## Ag2CdSiTeSe3 (Cm, No. 8), Cd vacancy
r2SCAN+rVV10 with HSE06 band edges results
acceptor ionization energy (0/−1): 0.28 eV
(0/−1) defect level below the bottom of the conduction band: 0.93 eV
(−1/−2) defect level above the top of the valence band: 0.34 eV
(−1/−2) defect level below the bottom of the conduction band: 0.87 eV

## A-type La2O3, vacancy–Ge defect pair (V(La)–Ge(La))
HSE06 hybrid DFT results
remark: the host may rearrange around Ge_La–v_La(-4); Ge_La–v_La(-4) may not be converged; Ge_La–v_La can rearrange into a lower defect
(−2/−4) defect level above the top of the valence band: 3.74 eV
(−2/−4) defect level below the bottom of the conduction band: 1.56 eV

## ordered InAs0.75P0.25 (P-43m, No. 215), As vacancy
DD-RSH-CAM results
(+3/+1) defect level above the top of the valence band: 0.10 eV
(+3/+1) defect level below the bottom of the conduction band: 0.62 eV
(+1/0) defect level above the top of the valence band: 0.71 eV
donor ionization energy (+1/0): 0.00 eV

## BaGe2P2 (P4_2mc, No. 105), P-site C
HSE06 hybrid DFT results
acceptor ionization energy (0/−1): 0.36 eV
(0/−1) defect level below the bottom of the conduction band: 0.89 eV